Calculated properties

With r2SCAN, we obtain for a neutral vacancy on the C sublattice (V_{C}) in CMoW (space group P-3m1) (24-atom supercell) a N(E) within ~0.4 eV of EF of 0.452 states/eV per atom. Calculations on SnGe7 (space group Imm2) with r2SCAN yield a N(E) within ~0.4 eV of EF of 0.051 states/eV per atom.